First-principles data

SCAN gives defect chalcopyrite HgGa2Se4 a theoretical direct band gap of 1.25 eV. When it is measured, the smallest direct gap is 1.95 eV (thiogallate, 300 K, optical).
HSE06 predicts that Ag2MoI4O14 (space group C2/c) has a theoretical direct band gap of 3.68 eV.
B3LYP predicts that Pb2MnO4 (space group P-421c) (on the r2SCAN+U structure) has a theoretical direct band gap of 3.18 eV.
PBEsol-1/2 gives rock salt KI (on the r2SCAN+rVV10 structure) a theoretical direct band gap of 6.00 eV. Measurements on it find a band gap of 6.3 eV (direct).
an optimally tuned hybrid gives RbTbSe2 (space group R-3m) (on the r2SCAN+rVV10 structure) (remark: 4f levels left out) a theoretical direct band gap of 4.27 eV.
PBE+D3 predicts that alpha-Bi2Mo3O12 (remark: D3 may have made this false; it relaxed far from the starting structure) has a theoretical direct band gap of 2.75 eV. Measurements on Bi2Mo3O12 (P21/c) find a band gap of 2.88 eV.
CAM-B3LYP predicts that zinc blende InAs (on the r2SCAN+rVV10 structure) has a theoretical direct band gap of 2.41 eV. In experiments on it, the band gap is 0.36 eV (zinc blende).
r²SCAN+D4 gives filled skutterudite CeOs4P12 a theoretical direct band gap of 0.29 eV. In the lab, CeOs4P12 (Im-3) shows an optical gap of 0.3 eV (filled skutterudite, optical).
BLYP gives calcite-type NiCO3 a theoretical direct band gap of 1.68 eV.
optB86b-vdW gives brannerite-type MgV2O6 (space group C2/m) a theoretical direct band gap of 2.57 eV.
HSE06 with spin-orbit coupling gives AgPd(IO3)3 (space group P-1) (on the r2SCAN structure) a theoretical direct band gap of 3.31 eV.
r²SCAN0 gives reedmergnerite (NaSi3BO8) a theoretical direct band gap of 8.51 eV.
r²SCAN+rVV10 gives layered LiVO2 (space group R-3m) a theoretical direct band gap of 0.67 eV.
r2SCAN gives olivine-type BeAl2O4 a theoretical direct band gap of 7.35 eV. When it is measured, the band gap is 9.0 eV (chrysoberyl, single crystal).
HSE06+D3 gives alpha-CaSiN2 a theoretical direct band gap of 4.94 eV. As measured, it has an optical gap of 4.16 eV (orthorhombic, powder, diffuse reflection spectrum).
r²SCAN0 gives ilmenite-type NiTiO3 (on the r2SCAN+U structure) a theoretical direct band gap of 5.58 eV.
r²SCANh predicts that B2 CsCl (on the r2SCAN+rVV10 structure) has a theoretical direct band gap of 6.60 eV. Measurements on CsCl (Pm-3m) find a band gap of 8.2 eV.
HSEsol gives NaCrSi2O6 (space group C2/c) a theoretical direct band gap of 4.93 eV.
DD-r²SCANH with spin-orbit coupling predicts that C-type Y2O3 (on the r2SCAN structure) has a theoretical direct band gap of 6.84 eV. In the lab, it shows a band gap of 5.5 eV.
G0W0 from r²SCAN predicts that orthorhombic Ag2CrO4 (on the r2SCAN structure) has a theoretical direct band gap of 2.46 eV.
B3LYP gives rock salt CsF (space group Fm-3m) a theoretical direct band gap of 7.64 eV.
rVV10 gives CsH2PO4 (space group P21/m) a theoretical direct band gap of 5.07 eV.
HISS gives α-CoI2 (on the r2SCAN+U+rVV10 structure) a theoretical direct band gap of 3.47 eV.
RPBE gives rhombohedral GaF3 a theoretical direct band gap of 4.39 eV. When it is measured, the band gap is 9.6 eV (rhombohedral).